Simulation summary

With optB88-vdW, we obtain for ZnSn3O4 (I4mm, tetragonal) (remark: without LO-TO splitting) a highest zone-center phonon frequency of 546 cm⁻¹.